Within a mean-field microkinetic model on r2SCAN+rVV10//rev-vdW-DF2 (worse than guessing on published processes), thermal atomic layer deposition of Ru on Ru(0001) using [RuCl2(CO)3]2, O2 and NH3, pulsed in that order (doses: 10 Pa for 2 s then 100 Pa for 10 s then 100 Pa for 10 s, with 5 s purges) (remark: this model missed its lab check; the model has no sink for the precursor's carbon, so any that stays limits growth; no growth of Ru, with solid RuO2 favoured; that may be false, as this functional puts deposition too far uphill; the outcome rests on a by-product's vapour pressure, which is very unsure) is found to have a net Ru growth per cycle (400 °C) of 0.029 atoms/nm².